Computed values

Q: What does r²SCAN+U give for cesium chlorochromate (CsCrO₃Cl) (R3m) (without spin polarization)?
A: The density is 2.70 g/cm³.

Q: What does r²SCAN+U give for FeMoO₇V (R3)?
A: The density is 3.00 g/cm³ and the energy above competing phases is 7 meV/atom.

Task: estimate the r²SCAN+U+rVV10 result for Mn2CrBr2Cl4 (Pnnm).
Answer: density 3.61 g/cm³ and energy above competing phases 50 meV/atom

Task: estimate the DFT-r2SCAN result for I₄O₃Ta₂ (I4₁32).
Answer: density 4.96 g/cm³, energy above competing phases 64 meV/atom and cohesive energy 4.96 eV/atom

Task: estimate the DFT-PBE result for indium vanadate (InVO₄) (I4̄).
Answer: density 2.64 g/cm³, energy above competing phases 89 meV/atom and cohesive energy 5.33 eV/atom
Measurements on InVO4 (phase not stated) find a density of 4.61 g/cm³ (crystalline phase).

Task: estimate the DFT-PBE result for B₂O₈V₃ (C2/m).
Answer: density 4.47 g/cm³ and cohesive energy 6.32 eV/atom

Task: estimate the DFT-r2SCAN result for HKO₂V₂ (P3̄m1).
Answer: density 4.87 g/cm³, energy above competing phases 103 meV/atom, cohesive energy 4.57 eV/atom and states at Fermi level 0.21 per eV per atom

Q: What does DFT-r2SCAN give for Rb2LiInF6 (C2/c)?
A: The density is 3.47 g/cm³, the energy above competing phases is 62 meV/atom and the cohesive energy is 4.04 eV/atom.